Formula; Method; Remark; G_ads (harmonic), 10 Pa, 200 °C [eV]; G_ads (harmonic), 10 Pa, 300 °C [eV]; G_ads (harmonic), 10 Pa, 400 °C [eV]
RuF5 on Al/Ru-terminated RuAl(110); r2SCAN+rVV10//rev-vdW-DF2; "the same calculation in rev-vdW-DF2 missed its lab check on binding energies; the slab's lower magnetic state isn't used"; -4.15; -3.86; -3.58